Formula & Space group & Theory & BR (300 K, PBEsol) [GPa] \\
\hline
Ni3Si7P10 & Pmm2 & PBEsol, Reuss's bound at 300 K & 108.9 \\
Hg3IrTm4 & P4/mmm & PBEsol, Reuss's bound at 300 K & 84.8 \\